Computed values

crystal; symmetry; case; observed; theory; calculated energy band gap [eV]
hafnium diselenide; -; free-standing 2D crystal, bilayer, parallel stacking, Se over Se; -; HSE06+D3(BJ)-ATM; 1.07
InAlGaN₃ (indium aluminum gallium nitride); Pmm2; 2:2 superlattice; -; HSE06@PBE; 2.21
zirconium tetrachloride; P2/c; -; -; HSE06@PBE; 5.17
NbTaScLaO₈; I4̄; 1:1 superlattice; -; rSCAN; 4.07
PrTaTe (praseodymium tantalum telluride); P4/nmm; -; -; HSE03; 0.00
Cd₃MgSe₂S₂; Cmm2; 1:1 superlattice; -; HSE06@PBE; 1.99
InGaSSe; -; sheet, two layers, parallel, Se over S; -; PBEsol+D3; 1.27
NaNbO3; R3c; -; NaNbO3 (Pbcm): band gap 3.4 eV (approximate typical value); hybrid DFT (HSE06); 4.23